| crystal | symmetry | method | remark | bulk/shear modulus ratio | speed of longitudinal sound waves [km/s] | vt [km/s] | average sound speed v_avg [km/s] | θ_Debye [K] | κph,min [W/(m·K)] |
|---|---|---|---|---|---|---|---|---|---|
| HfTaNiP | P2_1/m, No. 11 | DFT-r2SCAN | metallic, and in good metals electrons carry most of the heat | 1.85 | 5.40 | 3.03 | 3.37 | 406 | 1.0 |
| TcO3F (pertechnetyl fluoride) | P2_1/c, No. 14 | r²SCAN+rVV10 | - | 1.48 | 3.43 | 2.05 | 2.26 | 287 | 0.76 |
| C10H9ClO3 | P-1 | r²SCAN+rVV10 | - | 2.48 | 3.80 | 1.94 | 2.18 | 305 | 0.95 |
| BaSc2(SeO3)4 | P-1 | DFT-r2SCAN | - | 1.89 | 4.24 | 2.36 | 2.63 | 311 | 0.79 |
| Sr5Ca3Te8 | R-3m, No. 166 | r²SCAN+rVV10 | - | 1.56 | 3.90 | 2.29 | 2.54 | 231 | 0.44 |
| ZrSeS | P6_3mc, No. 186 | r²SCAN+rVV10 | - | 1.66 | 3.72 | 2.15 | 2.39 | 245 | 0.53 |
| C22H18CuEr2N2O18 | P-1, No. 2 | r²SCAN+rVV10 | - | 2.14 | 3.65 | 1.96 | 2.19 | 303 | 0.91 |
| YbPdGa | Pnma, No. 62 | DFT-r2SCAN | metallic, and in good metals electrons carry most of the heat | 3.79 | 3.46 | 1.53 | 1.73 | 191 | 0.50 |
| CeO (cerium monoxide) | Fm-3m, No. 225 | r²SCAN+U | metallic, and in good metals electrons carry most of the heat | 1.87 | 5.31 | 2.97 | 3.30 | 388 | 0.98 |
| Zr4Ru3Rh | Pmmm, No. 47 | DFT-r2SCAN | metallic, and in good metals electrons carry most of the heat | 2.73 | 5.51 | 2.73 | 3.06 | 352 | 0.91 |
| Ta2PtSe2S4 | C2/m, No. 12 | r²SCAN+rVV10 | metallic, and in good metals electrons carry most of the heat | 1.83 | 3.21 | 1.81 | 2.01 | 218 | 0.50 |
| La2Cu4ZnGa3 | P-4m2, No. 115 | DFT-r2SCAN | metallic, and in good metals electrons carry most of the heat | 3.29 | 4.17 | 1.94 | 2.18 | 247 | 0.65 |